DFT results

orthorhombic Zr2SnGeO8 in Immm, orthorhombic by DFT-PBE (remark: doubtful: it includes the strain energy of another functional's geometry) → energy of mixing from ZrSnO4 and ZrGeO4 in the Cmmm structure 3.592 meV/atom